DFT results

According to LDA, AuAg [P-6m2] has a unit-cell parameter a of 2.850 angstrom, a c of 4.685 angstrom, a theoretical density of 15.36 g/cm3 and an average nearest-neighbor distance ⟨dNN⟩ of 2.850 angstrom. At the MACE-MPA-0 (machine-learned potential) level, L12 Fe3Ga [Pm-3m] (+0.75% biaxial strain in the (001) plane) shows a strain energy of 0.290 meV per atom and a mean in-plane normal stress in the tension-positive convention of 0.485 GPa. At the GGA-PBEsol level, FeCoNi2 [R3m] (at 3 GPa) shows a ΔV/V0 of -1.346 %. At the MACE-MPA-0 (machine-learned potential) level, Ag [Fm-3m] (-1.5% uniaxial strain along [110]) shows a strain energy of 1.041 meV per atom and a uniaxial stress (tension positive) of -1.292 GPa.